First-principles data

| Compound | System | Functional | Remark | Result |
|---|---|---|---|---|
| Q³ α-cristobalite SiO2(101) surface (4.9 SiOH nm⁻²) | band of the O-H stretch of OH bonded to Si (2 modes per cell) at the reacting site before the step O-H* + Ru(EtCp)(dmpd) → O-Ru(EtCp)* + Hdmpd (dmpd = 2,4-dimethylpentadienyl), 1.6 nm² supercell | GGA-PBEsol | - | mean internuclear distance r of the bonds taking part in the stretch 0.979 Å |
| silicon (100)-(2×1) surface with one NH2 group and one hydrogen atom per dimer and the groups lined up on one side of the row | band of the symmetric N-H stretch of NH2 bonded to Si (4 modes per cell) at the reacting site before the step N-H* + MoO2Cl2 → N-MoO2Cl* + HCl, 1.2 nm² supercell | GGA-PBEsol | - | mean internuclear distance r of the bonds taking part in the stretch 1.024 Å |
| hydroxylated α-Al2O3(0001) with a bridging OH density of 15.3 nm⁻² | band of the O-H stretch of OH bonded to two Al (the lower in wavenumber of 2 such; one mode per cell) at the reacting site before the step O-H* + SiMe3Cl → O-SiMe3* + HCl, 1.4 nm² supercell | r2SCAN+rVV10 | - | mean internuclear distance r of the bonds taking part in the stretch 0.961 Å; longitudinal interatomic force constant (Cartesian IFC) of the bond 49.2 eV/Å² |
| β-Si3N4(0001) with surface densities of 6.0 nm⁻² for NH2 and 6.0 nm⁻² for NH | band of the symmetric N-H stretch of weakly hydrogen-bonded NH2 bonded to Si (5 modes per cell) at the reacting site before the step Mo(CO)6 → Mo(CO)5* + CO, 1.5 nm² supercell | r2SCAN+rVV10 | - | mean internuclear distance r of the bonds taking part in the stretch 1.011 Å; longitudinal interatomic force constant (Cartesian IFC) of the bond 41.8 eV/Å²; H···N H-bond distance 2.24 Å |
| H/Ge(100)-(2×1) at 1 ML coverage (one H on each dimerized Ge) | band of the C-H stretch of CH2 bonded to C and N (the higher in wavenumber of 2 such; one mode per cell) at the reacting site after the step Ge-H* + Hf(NEtMe)4 → Ge-Hf(NEtMe)3* + HNEtMe, 1.3 nm² supercell | rev-vdW-DF2 | the product may have lower forms | mean internuclear distance r of the bonds taking part in the stretch 1.104 Å |
| amorphous Ta2O5 with 4.7 OH per nm² | band of the Ta-O stretch of OH bonded to Ta (mixed with the bend of OH bonded to Ta; the lower in wavenumber of 2 such; one mode per cell), 1.3 nm² cell | GGA-PBEsol | one small patch, and a learned potential made the glass | mean internuclear distance r of the bonds taking part in the stretch 1.993 Å |
| clean Ru(0001) | band of the symmetric Ru-O stretch of O bonded to three Ru (one mode per cell) at the reacting site after the step MoO2Cl2 → MoOCl2* + O*, 1.0 nm² supercell | rev-vdW-DF2 | the product may have lower forms | mean internuclear distance r of the bonds taking part in the stretch 1.995 Å |
| GaN(10-10) with 1 ML NH2 atop surface Ga and 1 ML H atop surface N (one per site) | band of the symmetric N-H stretch of weakly hydrogen-bonded NH2 bonded to Ga (6 modes per cell), 1.0 nm² supercell | GGA-PBEsol | - | mean internuclear distance r of the bonds taking part in the stretch 1.032 Å |
| AlN(10-10) with 1 ML NH2 atop surface Al and 1 ML H atop surface N (one per site) | band of the symmetric N-H stretch of weakly hydrogen-bonded NH2 bonded to Al (6 modes per cell) at the reacting site before the step N-H* + HfCl4 → N-HfCl3* + HCl, 0.9 nm² supercell | rev-vdW-DF2 | - | mean internuclear distance r of the bonds taking part in the stretch 1.025 Å |